1. gaseous NbOCl2, name: dichlorooxoniobium: r2SCAN-D4//ωB97X-D3(BJ) (remark: not checked against measurements; a ground state's spin is unsure) EA_ad 2.02 eV, vertical detachment energy of the anion 2.28 eV
2. Y/Nb co-substituted HfO2 (monoclinic, P21/c) with cation fractions of 6.25% and 6.25%, respectively, Hf28Y2Nb2O64 SQS supercell, one configuration, matched to the polar phase's (001) plane at +2% biaxial strain, own lowest-energy orientation: PBEsol (remark: not checked against measurements) tr(ε^S)/3 (static, relative) 19.2, static permittivity normal to the film at fixed strain, with its long axis in the film's plane and its twofold axis in the film's plane 22.2, tr(ε_∞)/3 5.03, lowest principal clamped static permittivity ε^S 15.8, middle eigenvalue of the static dielectric tensor at fixed strain 19.5, highest principal static relative permittivity at constant strain 22.3
3. Mo(NtBu)2(NMe2)2 adsorbed on bare TiN(100), molecularly adsorbed at 0.56 per nm²: rev-vdW-DF2 (remark: the same calculation in r2SCAN+rVV10 missed its lab check) adsorbate binding energy E_b (more negative = stronger binding) -3.52 eV
4. gas-phase dissociative electron attachment e⁻ + SiMeEt → SiMe⁻ + C2H5: B2GP-PLYP-D3(BJ)//ωB97X-D3(BJ) (remark: not checked against measurements) E_th (thermochemical, 0 K) 2.16 eV
5. Janus MoSSe homobilayer with atomic sequence S-Mo-Se-Se-Mo-S and stacking sequence AbA BcB from bottom to top, stacking order: bottom → top, anions: uppercase, doping: symmetric dual gate, carrier temperature: 300 K, geometry: fixed, step: top vacuum − bottom vacuum, each extrapolated to midway between the outermost atoms: r2SCAN+rVV10 (remark: this method missed its lab check) electrostatic potential jump at a sheet electron density of 3×10¹³ cm⁻² -11.8 mV
6. clean (001) surface of C54-TiSi2, bis(acetylacetonato)dicarbonylruthenium adsorbed, in-plane cell area 1.57 nm²: r2SCAN+rVV10 (remark: a lower, reacted state exists; includes a rearrangement of the surface; the adsorbed molecule has a nearly broken bond; the slab has a lower form) shortest distance from the molecule's O to the surface's Si 1.69 Å, shortest distance from the molecule's O to the surface's Ti 1.96 Å, shortest distance from the molecule's C to the surface's Si 1.95 Å, maximum fractional increase in the molecule's Ru-O bond length upon adsorption 92 %, q_Bader of the adsorbed molecule -3.20 e
7. gaseous Sn(NEtMe)2⁻, doublet, anion of: bis(ethylmethylamido)tin: ωB97X-D3(BJ) q_Hirshfeld(Sn) -0.13 e, Hirshfeld charge on each ethylmethylamido ligand -0.43 e, Sn Hirshfeld spin population 0.79, Hirshfeld spin population on each ethylmethylamido ligand 0.1
8. 4H-SiC (space group #186), Pt dopant on a Si site, hexagonal Si site, spin moment 0 μB in charge state +2 and 1 μB in charge state +1: DD-r2SCAN (remark: such values missed their lab check) vertical luminescence energy for conduction-band electron capture, initial defect charge +2 2.51 eV, vertical photoionisation energy for electron release from charge state +1 3.09 eV, vertical emission energy for recombination of a valence band hole with the defect in charge state +1 0.41 eV, vertical photoionization energy for hole emission from charge state +2 0.99 eV